First-principles data

Crystal  Symmetry  Case  Functional  Remark  Result
Si(100)-(2×1) with two H atoms per dimer, one at each end  -  Hf atom (in C12H30HfN3; bonded to 3 N, and to Si of the surface) of the adsorbed product of the step Si-H* + Hf(NEt2)4 → Si-Hf(NEt2)3* + HNEt2, surface coverage 0.85 nm⁻²  HSE06 ΔSCF on r²SCAN+rVV10 geometries  its lab check passed, but had no case like this; its calibration, in a metal, may not carry over; the product may have lower forms; less sure for a transition metal in a compound  Hf 4f7/2 XPS peak position on a binding-energy scale zeroed at the adsorbate-free surface's vacuum level and calibrated with one measured line 20.04 eV
Ti-site-substituted BaTiO3 in the perovskite structure (1 Ge per 8 f.u.)  -  space group R3m, zero stress, pseudocubic axes with a ≤ b ≤ c  r²SCAN+rVV10  not checked against measurements  a-axis lattice constant 3.988 angstrom; cell length b 3.988 angstrom; cell length c 3.988 angstrom; Vf.u. 63.42 Å^3; mean metal–anion–metal bridging angle between octahedra 174.2 °; maximum deviation of the cell angles from 90° 0.1 °
titanium disilicide  Fddd, orthorhombic  C54 structure, axes b < a < c, in biaxial tension in (010), equal strains in the plane, free along its normal  r²SCAN  -  lowest phonon frequency at 6% biaxial strain (small-supercell wavevectors, translational modes excluded, negative if imaginary) 3.89 THz; lowest phonon frequency at 8% biaxial strain (small-supercell wavevectors, translational modes excluded, negative if imaginary) 3.46 THz
the gas-phase dissociative ionization e⁻ + MoF(NH2) → MoF + NH2⁺ + 2 e⁻  -  -  B2GP-PLYP-D3(BJ)//ωB97X-D3(BJ)  not checked against measurements  thermodynamic threshold (T = 0 K) 14.63 eV
amorphous InGaZnO4 (cooled at 3 K/ps)  -  O atom (bonded to 2 In, 1 Ga and 1 Zn; 3.38 Å from the defect) at an O vacancy (charge 0; the missing O was bonded to 3 In; nearest metals In at 1.7 Å, In at 2.1 Å, In at 2.4 Å, Ga at 2.9 Å and Ga at 3.5 Å)  HSE06 on r²SCAN geometries  such values missed their lab check; a learned potential made the glass  C_Q (e²qQ/h) of ¹⁷O -1.93 MHz
a-Si3N4 surface bearing 4.3 NH2 groups and 4.3 NH groups per nm²  -  reaction N-H* + Ru(EtCp)2 → N-Ru(EtCp)* + EtCpH (Ru(EtCp)2 = bis(ethylcyclopentadienyl)ruthenium) at a full inhibitor layer of methanesulfonic acid (bound by MeSO3H + NH2* → CH3SO3* + NH3; 3.4 per nm²), lateral cell area 1.16 nm², under 10 Pa of gas  transition-state theory on r²SCAN+rVV10  not checked against measurements; a higher saddle may lie on the way; its edge-sharing tetrahedra may be unusually reactive; one patch of a glass that a learned potential made; the slab has a lower form; with estimated vibrations  log10 of the site-normalised net rate (s⁻¹) at 150 °C, parallel reactions not considered -43.8; log10 of the site-normalised net rate (s⁻¹) at 250 °C, parallel reactions not considered -35.7; log10 of the site-normalised net rate (s⁻¹) at 350 °C, parallel reactions not considered -30.2
oxygen interstitial close to the amorphous HfO2/amorphous InGaZnO4 interface  -  z = 1.4 Å into a-InGaZnO4 (z = 0 at interface 1), nearest bonded atoms 1 O at q = +2, 1 Ga and 3 Zn at q = -2  HSE06  one site in one model; a metastable level; the glass itself may hold the carrier; includes a wider rearrangement of the stack; the defect moves or rebonds away from this site; this method missed its lab check; includes rebonding  Franck–Condon (vertical) transition level from charge -1 to -2, above Ev of a-InGaZnO4 3.65 eV; Franck-Condon relaxation energy in charge state -2 after the vertical transition from -1 1.79 eV; Franck–Condon (vertical) transition level from charge -2 to -1, above Ev of a-InGaZnO4 0.63 eV; Franck-Condon relaxation energy in charge state -1 after the vertical transition from -2 1.23 eV; ΔQ (-1/-2) 5.6 amu^½ Å
bare anatase TiO2(101)  -  surface O atom (bonded to 2 Ti, and to Mo of the adsorbate; level with the adsorbate-free surface's top heavy atom) beside intact adsorbed MoO2Cl2, coverage 0.86 per nm²  r²SCAN+rVV10  partly dissociated, with a bond stretched by over 18%  distance from O to its nearest bonded Ti neighbour 1.96 angstrom; length of the longest oxygen–titanium bond 2.06 angstrom; oxygen–molybdenum bond distance to the adsorbate 1.91 angstrom